Simulation summary

At the PBEsol ΔSCF on r²SCAN+rVV10 geometries level, a surface Al atom (bonded to 4 O, and to F of the adsorbate; 1.5 Å below the adsorbate-free surface's top heavy atom) beside reacted ClF3 (split into ClFO (with O from the slab, with no bond to the surface) and 2 × F (on Al)) on a-Al2O3 (7.2 OH/nm²) (coverage 0.90 per nm²) (remark: its lab check passed, but had no case like this; one small patch, and a learned potential made the glass; the surface is metastable, as it has a lower form; its calibration, in a metal, may not carry over; other products may be lower) shows an Al 2p3/2 core-level binding energy (CLBE, from the surface's pre-adsorption vacuum level, aligned to one measured peak) of 79.59 eV.